1. (101) surface of α-cristobalite SiO2 with 4.9 Q³ silanols/nm², band of the Si-O stretch of O bonded to Ru and Si (one mode per cell) at the reacting site before the step O-Ru(C5H5)* + HCOOH → O-Ru(O2CH)* + CpH (earlier: RuCp2 binds at O-H and loses Cp as CpH), simulation cell of 1.6 nm²: GGA-PBEsol (remark: not checked against measurements) infrared intensity per cell for polarization perpendicular to the surface 310 km/mol
2. H/Si(100)-(2×1) at 1 ML coverage (one H on each dimerized Si), band of the skeletal bend at C bonded to two C and Si (mixed with the skeletal bend at CH bonded to two C; one mode per cell) at the reacting site after the step Si-H* + SiPh(OMe)3 → Si-SiPh(OMe)2* + MeOH, simulation cell of 1.2 nm²: r2SCAN+rVV10 (remark: not checked against measurements; the product may have lower forms) infrared intensity per cell for polarization perpendicular to the surface 0.0 km/mol